Crystal  Space group  Method  Volume [Å³ per atom]
Ti<sub>2</sub>Ta<sub>3</sub>WOs<sub>4</sub>  Cmmm, #65  PBE  15.8